{"compound": "ordered In0.25Al0.75P", "space_group": "Cm", "method": "HSE06", "computed smallest direct gap [eV]": 2.430}